Calculated properties

Bi₂SnTe₄, sheet by PBEsol → softest optical mode frequency at q = 0 (negative if unstable) 27.58 cm-1
Ge₃Si₃P₈ (space group No. 5) by PET-MAD-S 1.6 (machine-learned potential) → softest optical mode frequency at q = 0 (negative if unstable) 92.42 cm-1
Mo₄W₃ (space group No. 160) by PET-OMAD-S (machine-learned potential) → softest optical mode frequency at q = 0 (negative if unstable) 130.2 cm-1
Ga₃InO₆ (space group No. 146), +2.4% uniaxial deformation along [0001], cell otherwise fixed by GFN1-xTB (tight binding) → softest optical mode frequency at q = 0 (negative if unstable) 72.93 cm-1
Sr₃BaF₈ (space group No. 166) by PET-MAD-S 1.6+D3(BJ) (machine-learned potential) → softest optical mode frequency at q = 0 (negative if unstable) 58.18 cm-1
H2MnO2, sheet by PW91 → softest optical mode frequency at q = 0 (negative if unstable) 220.9 cm-1
SnGe₂SiO₈ (space group No. 47), biaxial ε∥ = +1.5%, (001) plane by PBE → softest optical mode frequency at q = 0 (negative if unstable) 104.6 cm-1
boron nitride (space group No. 187), shear strain of +2.25% between the [11̄00] and [0001] directions by rev-vdW-DF2 (remark: doubtful: differences from other cells or methods may come from unequal k-meshes, smearings or other settings) → softest optical mode frequency at q = 0 (negative if unstable) 49.34 cm-1
AlPO4 (space group I-4) by PBE → softest optical mode frequency at q = 0 (negative if unstable) 109.8 cm-1
Ga2AlBN4 (space group Cm) by PBEsol → softest optical mode frequency at q = 0 (negative if unstable) 143.3 cm-1, mean electronic dielectric constant ε∞ 5.500, n∞ (orientational average) 2.345
W₂Se₃S, sheet, -2% in-plane biaxial strain by PBE → softest optical mode frequency at q = 0 (negative if unstable) 102.7 cm-1
BiSbS₃, sheet, using the BiSbSe₃ cell parameters by PBEsol → softest optical mode frequency at q = 0 (negative if unstable) 43.87 cm-1
Zr₂CN (space group No. 123), using the Nb₂CN cell parameters by PBEsol → softest optical mode frequency at q = 0 (negative if unstable) 246.8 cm-1
InGaN2 (space group P3m1) by SevenNet-0 (machine-learned potential) → softest optical mode frequency at q = 0 (negative if unstable) 63.49 cm-1
In2AlN3 (space group P-3m1), at 2 GPa by PBE → softest optical mode frequency at q = 0 (negative if unstable) 111.1 cm-1
SrAs₂O₆ (space group No. 162), at 8 gigapascals by PBE → softest optical mode frequency at q = 0 (negative if unstable) 146.0 cm-1
AlInN₂ (space group No. 156), using the InGaN₂ cell parameters by LDA → softest optical mode frequency at q = 0 (negative if unstable) 147.2 cm-1
PbSnO2 (space group P4mm) by PBE+D3(BJ) → softest optical mode frequency at q = 0 (negative if unstable) 97.23 cm-1
Zn2CdO3 (space group Cmc21), +3% biaxial strain in the (001) plane, other dimensions held by PET-OMat-S+D3(BJ) (machine-learned potential) → softest optical mode frequency at q = 0 (negative if unstable) 78.88 cm-1
Ga₂Sc₂YN₅ (space group No. 160) by PET-OMat-S (machine-learned potential) → softest optical mode frequency at q = 0 (negative if unstable) 62.09 cm-1
hafnium titanate (space group No. 119), at 20 gigapascals by LDA (remark: doubtful) → softest optical mode frequency at q = 0 (negative if unstable) 74.11 cm-1
Cd₂STe (space group No. 115) by PET-OMat-S (machine-learned potential) → softest optical mode frequency at q = 0 (negative if unstable) 42.48 cm-1
hcp Au (space group P63/mmc), +1.6% biaxial strain in the (11-20) plane by EAM (force field) → softest optical mode frequency at q = 0 (negative if unstable) 37.20 cm-1
4H-zinc sulphide (space group No. 186), biaxial ε∥ = +1.6%, (0001) plane by PBE → softest optical mode frequency at q = 0 (negative if unstable) 55.84 cm-1
nickel monosilicide (space group No. 59), at 8 gigapascals by PBE → softest optical mode frequency at q = 0 (negative if unstable) 184.2 cm-1
PtZrS₂Se₂ (space group No. 10) by GFN1-xTB (tight binding) (remark: doubtful: it relaxed to a cell whose proportions differ from the given one's by over 8%) → softest optical mode frequency at q = 0 (negative if unstable) -65.83 cm-1
SbAlNP (space group No. 156) by PET-OMAD-S (machine-learned potential) → softest optical mode frequency at q = 0 (negative if unstable) -25.62 cm-1
AlBN2 (space group P3m1), -1.5% biaxial strain in the (0001) plane by PBE → softest optical mode frequency at q = 0 (negative if unstable) 155.9 cm-1, mean electronic dielectric constant ε∞ 4.820
Cd₂SeTe (space group No. 160), biaxial ε∥ = -1.2%, (0001) plane by PET-OMat-S+D3(BJ) (machine-learned potential) → softest optical mode frequency at q = 0 (negative if unstable) 24.84 cm-1
β-tin monoselenide, biaxial ε∥ = -1%, (010) plane by LDA → softest optical mode frequency at q = 0 (negative if unstable) 22.16 cm-1
Al₂Cu₅Ni (space group No. 166) by EAM (force field) → softest optical mode frequency at q = 0 (negative if unstable) 90.61 cm-1
Ga₃InSe₃S (space group No. 156) by r2SCAN+rVV10 → softest optical mode frequency at q = 0 (negative if unstable) 19.03 cm-1